Formula & Symmetry & Functional & Remark & Energy of mixing from Zr3CP and Hf3CP in the Cmcm structure [meV/atom] \\
\hline
C$_2$Hf$_5$P$_2$Zr & Amm2 & HSE & doubtful: it includes the strain energy of another functional's geometry & 5.014 \\